Computed values

When tetragonal LuInV2O8 (space group I-4, no. 82) is calculated with HSE06, the volume is 11.1 Å³ per atom.
We ran Stillinger-Weber (force field) on hexagonal Hg3STe2 (space group P63mc, no. 186) and found that its volume is 30.5 Å³ per atom.